Computed values

* La12Co6Al (Im-3): r2SCAN abs(CQ) for Co 33.1 MHz, highest ν_NQR(Co) 7.10 MHz, electric field gradient (EFG) Vzz at aluminum nuclei 0.02 ×10²¹ V/m²
* tetragonal Hf2Ir (No. 140): r2SCAN absorptive part of the interband relative permittivity at 0.5 eV 47, absorptive part of the interband relative permittivity at 0.75 eV 61, absorptive part of the interband relative permittivity at 1 eV 47, absorptive part of the interband relative permittivity at 1.25 eV 36, absorptive part of the interband relative permittivity at 1.5 eV 23, absorptive part of the interband relative permittivity at 2 eV 16
* HfPd5P (P4/mmm): r2SCAN density of states at the Fermi level with spin-orbit coupling 0.41 per eV per atom
* TiTa5C3 (C2/m): r2SCAN Bader volume averaged over Ti sites 10.0 Å^3, Bader volume averaged over Ta sites 15.8 Å^3, Bader volume averaged over C sites 11.8 Å^3